Simulation summary

At the r2SCAN+rVV10 level, strontium tungstate (001) on a gallium arsenide (100) substrate shows a work of separation of 0.821 J/m², a shortest distance across of 2.08 Å and an interface dipole of -0.967 eV.
According to r2SCAN+rVV10, sodium(100) on a BaPd(111) substrate, fit 3 has a work of separation of 0.677 J/m², a shortest distance across of 2.86 Å and a contact potential of -0.0160 eV.
At the r2SCAN+rVV10 with HSE06 band edges level, a barium hexafluorogermanate (01-12)/gallium arsenate (01-12) heterostructure shows a valence offset (film less substrate) of -1.55 eV and a conduction offset (film less substrate) of 1.70 eV.
According to r2SCAN+rVV10, Fd-3m Ge(100) on Pm-3m SrZrO3(100) has a shortest distance across of 1.94 Å and an interface dipole of 3.05 eV.
According to r2SCAN+rVV10, nickel(111) on a tantalum(110) substrate has a work of separation of 5.37 J/m², a shortest distance across of 2.40 Å and a contact potential of 0.0610 eV.
At the r2SCAN+rVV10 level, I-43m Li3NbO4(100) on Pm-3m BaSnO3(100) shows a work of separation of 1.94 J/m², a shortest distance across of 2.02 Å and an interface dipole of -0.152 eV.
At the r2SCAN+rVV10 level, ScAl<sub>3</sub>C<sub>3</sub>(0001) on a copper indium diselenide (101) substrate shows a work of separation of 1.87 J/m², a shortest distance across of 1.93 Å and an interface dipole of -2.24 eV.
At the r2SCAN+rVV10 level, PrPt<sub>2</sub>(110) on a LaAsTe(001) substrate (remark: this method failed a lab check: work of separation) shows a work of separation of 2.02 J/m².
At the HSE06+SOC level, the CdMgSe (Cd content 50%)/magnesium selenide heterojunction grown on InP(001) shows an electron barrier from the first layer into the second of 0.712 eV, a hole barrier from the first layer into the second of 0.484 eV, a calculated first layer's gap of 2.33 eV and a calculated second layer's gap of 3.52 eV.
According to r2SCAN+rVV10 with HSE06 band edges, a SiC<sub>2</sub>N<sub>4</sub>(100)/magnesium oxide (100) heterostructure has a valence offset (film less substrate) of 0.811 eV and a conduction offset (film less substrate) of -0.319 eV.
According to r2SCAN+rVV10, Pmmn Cu3Ge(001) on P-3m1 Pr2O2S(0001), fit 3 (remark: this method failed a lab check: work of separation) has a work of separation of 0.995 J/m².
At the HSE06 with r2SCAN's spin-orbit shift level, a WTeSe/zirconium nitride bromide heterobilayer shows a calculated lower sheet's gap of 2.58 eV and a calculated upper sheet's gap of 1.49 eV.
At the r2SCAN+rVV10 with HSE06 band edges level, a lanthanum yttrium oxide (100)/Sr<sub>3</sub>P<sub>4</sub>(100) heterostructure shows a valence offset (film less substrate) of -3.31 eV and a conduction offset (film less substrate) of 1.55 eV.
At the r2SCAN+rVV10 with HSE06 band edges level, a BaSiN<sub>2</sub>(010)/sodium chloride (110) heterostructure shows a valence offset (film less substrate) of 3.92 eV and a conduction offset (film less substrate) of 1.37 eV.
According to r2SCAN+rVV10 with HSE06 band edges, a bismuth oxychloride/SiH heterobilayer has an electron barrier from the lower sheet into the upper of -2.03 eV.
At the r2SCAN+rVV10 level, aluminum(110) on a titanium monoselenide (10-10) substrate, fit 2 shows a work of separation of 0.923 J/m², a shortest distance across of 2.36 Å and a contact potential of 0.385 eV.